Simulation summary

Within SevenNet-l3i5 (machine-learned potential), W6AgSe8 (R-3) (on the lattice of Cr6AgSe8) is found to have an elastic constant C44 of 25.06 GPa, a Poisson's ratio (Hill average) of 0.408, a longitudinal speed of sound in a polycrystal of 3.390 km/s, a transverse speed of sound in a polycrystal of 1.337 km/s and an elastic Debye temperature of 169.6 K.

Within r2SCAN, Hf2AuNiCu2In2 (P-4m2) is found to have a volume of 16.6 Å³/atom.

FeCoSi (P3m1) (-1% biaxial strain in the (11-20) plane) was studied in PBEsol, where its calculated band gap equals 0.00 eV.

Within MS2, Co2Ga3 (P-3m1) (remark: doubtful: it includes the strain energy of another functional's geometry) is found to have an energy of formation of -0.25 eV/atom.